Calculated properties

neutral Mg atom interacting with a neutral Zr atom in vacuum, lowest-energy electronic solution found, vs. two non-interacting atoms | scalar-relativistic MP2 (remark: not checked against measurements; less sure, as one determinant describes the pair poorly) | interaction energy at a separation of 2.4 Å 0.917 eV
neutral C atom interacting with a neutral Zn atom in vacuum, lowest-energy electronic solution found, vs. two non-interacting atoms | scalar-relativistic PBE0 (remark: not checked against measurements) | interaction energy at a separation of 0.9 Å 43.14 eV | interaction energy at a separation of 1 Å 27.31 eV | interaction energy at a separation of 1.1 Å 16.99 eV | interaction energy at a separation of 1.2 Å 10.18 eV | interaction energy at a separation of 1.3 Å 5.712 eV | interaction energy at a separation of 1.4 Å 2.819 eV
neutral He atom interacting with a neutral Kr atom in vacuum, lowest-energy electronic solution found, vs. two non-interacting atoms | scalar-relativistic r2SCAN (remark: this method missed its lab check on noble gases' repulsion below 80 eV) | interaction energy at a separation of 0.07 Å 8678.7 eV | interaction energy at a separation of 0.1 Å 5088.2 eV | interaction energy at a separation of 0.125 Å 3543.2 eV | interaction energy at a separation of 0.15 Å 2574.1 eV | interaction energy at a separation of 0.2 Å 1477.8 eV | interaction energy at a separation of 0.25 Å 928.6 eV
neutral Ru atom interacting with a neutral Cs atom in vacuum, lowest-energy electronic solution found, vs. two non-interacting atoms | scalar-relativistic MP2 (remark: not checked against measurements) | interaction energy at a separation of 0.8 Å 668.8 eV | interaction energy at a separation of 0.9 Å 425.7 eV | interaction energy at a separation of 1 Å 272.9 eV | interaction energy at a separation of 1.1 Å 174.1 eV | interaction energy at a separation of 1.2 Å 111.7 eV | interaction energy at a separation of 1.3 Å 71.71 eV
neutral B atom interacting with a neutral F atom in vacuum, lowest-energy electronic solution found, vs. two non-interacting atoms | scalar-relativistic r2SCAN (remark: not checked against measurements) | interaction energy at a separation of 0.6 Å 69.31 eV | interaction energy at a separation of 0.7 Å 31.35 eV | interaction energy at a separation of 0.8 Å 11.22 eV | interaction energy at a separation of 0.9 Å 0.761 eV | interaction energy at a separation of 1 Å -4.456 eV | interaction energy at a separation of 1.1 Å -6.845 eV
neutral Li atom interacting with a neutral Se atom in vacuum, lowest-energy electronic solution found, vs. two non-interacting atoms | scalar-relativistic ωB97M-V (remark: not checked against measurements) | interaction energy at a separation of 0.35 Å 603.4 eV | interaction energy at a separation of 0.4 Å 443.5 eV | interaction energy at a separation of 0.45 Å 331.7 eV | interaction energy at a separation of 0.5 Å 249.3 eV | interaction energy at a separation of 0.6 Å 142.7 eV | interaction energy at a separation of 0.7 Å 84.68 eV
neutral Ru atom interacting with a neutral Ir atom in vacuum, lowest-energy electronic solution found, vs. two non-interacting atoms | scalar-relativistic LDA (remark: not checked against measurements; lacks spin-orbit coupling, which matters here) | interaction energy at a separation of 1.8 Å -3.517 eV | interaction energy at a separation of 2 Å -5.719 eV
neutral Tc atom interacting with a neutral Pd atom in vacuum, lowest-energy electronic solution found, vs. two non-interacting atoms | scalar-relativistic MP2 (remark: not checked against measurements) | interaction energy at a separation of 1.5 Å 15.10 eV
neutral Hg atom interacting with a neutral Pb atom in vacuum, lowest-energy electronic solution found, vs. two non-interacting atoms | scalar-relativistic PBE0 (remark: not checked against measurements) | interaction energy at a separation of 1 Å 415.4 eV | interaction energy at a separation of 1.1 Å 268.4 eV
neutral V atom interacting with a neutral Hf atom in vacuum, lowest-energy electronic solution found, vs. two non-interacting atoms | scalar-relativistic Hartree-Fock (remark: not checked against measurements) | interaction energy at a separation of 0.7 Å 636.2 eV | interaction energy at a separation of 0.8 Å 367.1 eV | interaction energy at a separation of 0.9 Å 217.3 eV
neutral K atom interacting with a neutral W atom in vacuum, lowest-energy electronic solution found, vs. two non-interacting atoms | scalar-relativistic ωB97M-V (remark: not checked against measurements) | interaction energy at a separation of 0.3 Å 8082.6 eV | interaction energy at a separation of 0.35 Å 5399.2 eV | interaction energy at a separation of 0.4 Å 3717.5 eV | interaction energy at a separation of 0.45 Å 2606.0 eV | interaction energy at a separation of 0.5 Å 1868.6 eV | interaction energy at a separation of 0.6 Å 1031.8 eV
an isolated pair of neutral Xe and Ba atoms, lowest electronic state found, relative to the separate atoms | scalar-relativistic ωB97M-V (remark: not checked against measurements) | interaction energy at a separation of 3.75 Å 0.126 eV | interaction energy at a separation of 4 Å 0.065 eV | interaction energy at a separation of 4.4 Å 0.008 eV
an isolated pair of neutral Tc and Pb atoms, lowest electronic state found, relative to the separate atoms | scalar-relativistic CCSD(T) (remark: not checked against measurements; lacks spin-orbit coupling, which matters here) | interaction energy at a separation of 1.1 Å 192.7 eV | interaction energy at a separation of 1.2 Å 127.5 eV | interaction energy at a separation of 1.3 Å 84.91 eV | interaction energy at a separation of 1.6 Å 24.95 eV | interaction energy at a separation of 1.8 Å 9.578 eV | interaction energy at a separation of 2.2 Å -0.526 eV
neutral Rh atom interacting with a neutral Pt atom in vacuum, lowest-energy electronic solution found, vs. two non-interacting atoms | scalar-relativistic PBE0 (remark: not checked against measurements) | interaction energy at a separation of 0.9 Å 419.2 eV | interaction energy at a separation of 1 Å 253.0 eV
neutral P atom interacting with a neutral Os atom in vacuum, lowest-energy electronic solution found, vs. two non-interacting atoms | scalar-relativistic ωB97M-V (remark: not checked against measurements) | interaction energy at a separation of 0.6 Å 878.6 eV | interaction energy at a separation of 0.7 Å 518.5 eV | interaction energy at a separation of 0.8 Å 317.1 eV
neutral I atom interacting with a neutral Pt atom in vacuum, lowest-energy electronic solution found, vs. two non-interacting atoms | scalar-relativistic MP2 (remark: not checked against measurements; lacks spin-orbit coupling, which matters here) | interaction energy at a separation of 2 Å -0.506 eV | interaction energy at a separation of 2.2 Å -2.365 eV